Simulation summary

Calculations on Al2NP (P3m1, No. 156) with GAM yield a bulk modulus K of 107 GPa.
With PBEsol, we obtain for EuIrGe2 (R-3m, No. 166) a bulk modulus K of 99 GPa.
With PBEsol, we obtain for Ti3WRu2 (P4/mmm, No. 123) a bulk modulus K of 224 GPa.
With r2SCAN, we obtain for NbMo2C2N (Amm2, No. 38) a bulk modulus K of 348 GPa.
With PET-MAD-S 1.6+D3(BJ) (machine-learned potential), we obtain for SrCaBiBr (R3m, No. 160) a bulk modulus K of 25 GPa.
Calculations on Ti3NbB4 (Cm, No. 8) with HSE06 yield a bulk modulus K of 242 GPa.
With PBEsol, we obtain for BaAu3Ga2 (P6/mmm, No. 191) a bulk modulus K of 84 GPa.
With PET-OMat-S (machine-learned potential), we obtain for YAgS2 (P212121, No. 19) a bulk modulus K of 62 GPa.
With PBEsol, we obtain for Cd3Mg2SeTe4 (I-4m2) a bulk modulus K of 41 GPa.
Calculations on Sn3Ge2C (I-4m2, No. 119) with SevenNet-0 (machine-learned potential) (remark: doubtful: it relaxed to a cell whose proportions differ from the given one's by over 8%) yield a bulk modulus K of 60 GPa.
With PBEsol, we obtain for TiNbCu2 (P4/mmm, No. 123) a bulk modulus K of 160 GPa.
With PET-OMAD-S (machine-learned potential), we obtain for ZrTaZn (Imma, No. 74) a bulk modulus K of 128 GPa.